Calculated properties

[r²SCAN] copper in Fm3̄m, decohesion at a (100) layer of selenium atoms substituting for copper, selenium sheet concentration 3.92/nm², equivalent to 1 in every 4 primitive planar cells, neutral supercell, split at an interlayer distance of 1.79 Å: tensile stress across the cleavage plane when rigidly opened by 0.25 Å = 12.9 GPa, tensile stress across the cleavage plane when rigidly opened by 0.45 Å = 16.1 GPa, tensile stress across the cleavage plane when rigidly opened by 0.55 Å = 16.5 GPa, tensile stress across the cleavage plane when rigidly opened by 0.65 Å = 16.2 GPa, tensile stress across the cleavage plane when rigidly opened by 0.9 Å = 14.2 GPa, tensile stress across the cleavage plane when rigidly opened by 1.4 Å = 9.02 GPa
[optB88-vdW on rev-vdW-DF2 geometries] pristine (110) facet of W, ordered monolayer of the carboxylic acid C7HF5O2 (R-COOH → RCOO* + ½ H2, R = pentafluorophenyl), 2-molecule cell, 3.54 molecules/nm² (remark: not checked against measurements; a carboxylate has bent over, and binds through its carbon too): energy change per molecule on reaction of the gas with the uncoated surface (negative if energy is released) = -2.87 eV